DFT results

Formula  Space group  Method  Remark  Energy of mixing from PdTe2 and HfTe2 in the P-3m1 structure [meV/atom]
HfPd2Te6  #148  WC  doubtful: it includes the strain energy of another functional's geometry  110.9